- Si(111), with one OH on each top Si atom, reaction O-H* + AlMe3 → O-AlMe2* + CH4 (first ligand exchange), 1.15 nm² surface cell: rev-vdW-DF2//r2SCAN+rVV10 (remark: not checked against measurements) adsorption energy before reaction (negative if bound) -1.09 eV, reaction energy (from the separated reactants to the separated products) -2.29 eV, reaction energy (from the separated reactants to the separated products, at the best site found) -2.35 eV, reaction energy (from the separated reactants to the adsorbed products, before desorption) -2.08 eV
- SiO₂(101) surface (α-cristobalite) bearing 4.9 OH/nm² as single silanols, reaction O-WF5* + N2H4 → O-WF4(NHNH2)* + HF (co-reactant's ligand exchange; following O-H* + WF6 → O-WF5* + HF; the grafted W is bonded to one O of the surface), surface cell area 1.63 nm²: rev-vdW-DF2//r2SCAN+rVV10 (remark: not checked against measurements) adsorption energy before reaction (negative if bound) -0.93 eV, reaction energy (from the separated reactants to the separated products) 0.47 eV, reaction energy (from the separated reactants to the separated products, at the best site found) -0.25 eV, reaction energy (from the separated reactants to the adsorbed products, before desorption) 0.10 eV, desorption energy of the gaseous product 0.37 eV
- LaF3(0001), ligand transfer F* + SiCl3(CH3) → Cl* + SiFCl2(CH3), which hands Cl to a top La atom (originally bonded to 9 F), 1.33 nm² cell: HSE06-D3(BJ)//r2SCAN+rVV10 (remark: not checked against measurements; other bonds change too) adsorption energy before reaction (negative if bound) -0.74 eV, reaction energy (from the separated reactants to the separated products) -0.66 eV, reaction energy (from the separated reactants to the adsorbed products, before desorption) -1.43 eV, desorption energy of the gaseous product 0.77 eV
- otherwise clean InN(11-20) surface, reaction H2(g) + CH3* → H* + CH4(g) (exchange with a surface group; the molecule's H atom bonds to the surface group's C atom, and the rest of the molecule stays on the surface) at a surface In atom, N-H at a neighbouring site, 1.40 nm² periodic surface cell: RPBE//r2SCAN+rVV10 (remark: not checked against measurements) adsorption energy before reaction (negative if bound) 0.09 eV, reaction energy (from the separated reactants to the separated products) -0.13 eV, reaction energy (from the separated reactants to the adsorbed products, before desorption) 0.01 eV, desorption energy of the gaseous product -0.13 eV
- amorphous InGaZnO4 with 6.9 OH per nm², reaction O-H* + GaMe3 → O-GaMe2* + CH4 (first ligand exchange), 1.16 nm² cell: rev-vdW-DF2//r2SCAN+rVV10 (remark: not checked against measurements; one patch of a glass that a learned potential made) adsorption energy before reaction (negative if bound) -1.09 eV, reaction energy (from the separated reactants to the separated products) -1.92 eV, reaction energy (from the separated reactants to the adsorbed products, before desorption) -2.15 eV, desorption energy of the gaseous product 0.23 eV
- hydrogen-passivated Si₀.₅Ge₀.₅(100)-2×1 surface with a single H bonded to every dimer atom, etch step (*Ge)(*Si)(*SiH)Ge(OH) + H2O(g) → (*Ge)(*Si)Ge(OH)2 + *SiH2 (H2O breaking the Ge-Si dimer bond), bond cleavage at the Ge initially bound to O (1.81 Å), Si (2.40 Å), Si (2.48 Å) and Ge (2.45 Å), the broken bond being 2.48 Å long, 1.22 nm² cell: r2SCAN+rVV10 (remark: not checked against measurements; one random arrangement of the alloy) adsorption energy before reaction (negative if bound) -0.50 eV, reaction energy (from the separated reactants to the product) -0.40 eV
- bare θ-TaN(0001), ending in Ta, etch step CF4(g) → CF3 (on 3 Ta) + F (on 3 Ta) (CF4 breaking its C-F bond), 0.89 nm² cell: rev-vdW-DF2//r2SCAN+rVV10 (remark: not checked against measurements; its electronic state is in doubt; the surface is metastable, as it has a lower form) adsorption energy before reaction (negative if bound) -0.12 eV, reaction energy (from the separated reactants to the product) -2.86 eV
- adsorbate-free GaAs(110), reaction ZnEt2 → ZnEt* + Et* (dissociative adsorption), surface cell area 1.35 nm²: rev-vdW-DF2//r2SCAN+rVV10 (remark: not checked against measurements) adsorption energy before reaction (negative if bound) -0.64 eV, reaction energy (from the separated reactants to the product) -1.29 eV
- Ge(100)-(2×1) with OH-Ge-Ge-H dimers, all oriented the same way along the row, reaction O-H* + Si2Cl6 → O-Si(SiCl3)Cl2* + HCl (first ligand exchange; SiCl3 = trichlorosilyl), surface cell area 1.28 nm²: HSE06-D3(BJ)//r2SCAN+rVV10 (remark: not checked against measurements) adsorption energy before reaction (negative if bound) -0.89 eV, reaction energy (from the separated reactants to the separated products) -0.79 eV, reaction energy (from the separated reactants to the adsorbed products, before desorption) -1.10 eV, desorption energy of the gaseous product 0.31 eV
- β-Si3N4(0001) with 6.0 NH2 and 6.0 NH per nm², reaction N-H* + LaCp3 → N-La(C5H5)2* + CpH (first ligand exchange), 1.50 nm² cell: RPBE//r2SCAN+rVV10 (remark: not checked against measurements) adsorption energy before reaction (negative if bound) 0.51 eV, reaction energy (from the separated reactants to the separated products) 1.54 eV, reaction energy (from the separated reactants to the separated products, at the best site found) 1.11 eV, reaction energy (from the separated reactants to the adsorbed products, before desorption) 1.99 eV, desorption energy of the gaseous product -0.46 eV
- amorphous Ta₂O₅ with an OH coverage of 4.7 nm⁻², etch step *Ta + *OH + HCl(g) → *Ta-Cl + H2O(g) (HCl turning OH into H2O), surface unit cell of 1.27 nm²: ωB97M-V//r2SCAN+rVV10 (remark: not checked against measurements; one patch of a glass that a learned potential made; the surface is metastable, as it has a lower form) adsorption energy before reaction (negative if bound) -0.41 eV, reaction energy (from the separated reactants to the separated products) 0.81 eV, reaction energy (from the separated reactants to the separated products, at the best site found) -0.45 eV, reaction energy (from the separated reactants to the adsorbed products, before desorption) -0.50 eV
- unmodified (001) face of monoclinic-phase ZrO₂, etch step COF2(g) → COF (on 1 O and 1 Zr) + F (on 2 Zr), with the surface's Zr-O and Zr-O formed, and Zr-O parted (COF2 breaking its C-F bond), surface unit cell of 1.07 nm²: ωB97M-V//r2SCAN+rVV10 (remark: not checked against measurements; the surface is metastable, as it has a lower form) adsorption energy before reaction (negative if bound) -0.70 eV, reaction energy (from the separated reactants to the product) -3.85 eV